a-HfO2 (6.7 OH/nm²), ZrCl4 adsorbed on a full inhibitor layer of (dimethylamino)trimethylsilane (bound by SiMe3(NMe2) + H* → SiC3H9* + C2H7N; 2.5 per nm²), A = 1.19 nm² per cell
functional: rev-vdW-DF2//r²SCAN+rVV10
remark: not checked against measurements; one patch of a glass that a learned potential made
molecular adsorption energy (negative if bound): -0.78 eV